PET-MAD-S 1.6 (machine-learned potential) run on ScHfPt4In2 in P-6m2, no. 187, neutral vacancy on the Sc sublattice, relative to the pure elements, supercell of 32 atoms finished: E_form = 4.4 eV
HSE06+D3 run on ordered MgBr0.5I1.5 in Pm, no. 6, ultrathin sheet, 1-layer-thick film finished: computed band gap = 4.6 eV
DFT-PBEsol run on RuCo2NiPtAl5 in Amm2, no. 38 finished: volume = 12 Å³ per atom
hybrid DFT (HSE06) run on Cs2SrCdAs2 in P-4m2, no. 115, P dopant on an As site, 1/16 substitution finished: lattice parameter a = 5.015 Å, length of lattice vector c = 8.597 Å, average distance from the impurity site to the 4 nearest atoms = 2.917 Å, ΔV_atom/V_atom = -0.383 %
HISS run on Ta2Ge(101) in I4/mcm, no. 140, 4.0 Å thick film finished: computed band gap = 0.0 eV [measured: bulk Ta2Ge (phase not stated): band gap 0 eV (a metal, no gap)]
rev-vdW-DF2 run on AuSn2 in C2/c, no. 15, Bi dopant on a Sn site, 1/16 substitution (remark: doubtful: it includes the strain energy of another functional's geometry) finished: substitutional energy = 0.2 eV
hybrid DFT (HSE06) run on Hf5Mo5Ge6 in P321, Si substituting for Ge (next to 2 Ge, 5 Hf and 4 Mo), 1 in 12 (remark: doubtful: it includes the strain energy of another functional's geometry) finished: substitutional energy = -0.4 eV
DFT (r2SCAN) run on Sc5BiTe4 in C2/m, no. 12, S dopant on a Te site (site 1 of 2), 1/12 substitution finished: substitutional energy = -1.9 eV